Calculated properties

r²SCAN gives tetragonal PdGa8 [I4/mmm, no. 139] a density of states at the Fermi energy of 0.42 per eV per atom.

r²SCAN predicts that monoclinic Hf3NiSi3 [C2/m, no. 12] has a density of states at the Fermi energy of 0.37 per eV per atom.

r²SCAN gives monoclinic TiTa3Nb3 [P21/m, no. 11] a density of states at the Fermi energy of 1.46 per eV per atom.

r²SCAN gives tetragonal Zr2NiIr3Si4 [P-4m2, no. 115] a density of states at the Fermi energy of 0.43 per eV per atom.